First-principles data

We ran DFT-LDA on orthorhombic HfO2 (space group Pbca, antipolar) (coherent with the (001) plane of the polar phase at 0% biaxial strain, in its own most stable orientation) (remark: not checked against measurements) and found that its energy relative to the polar Pca21 film is -17.9 meV per formula unit.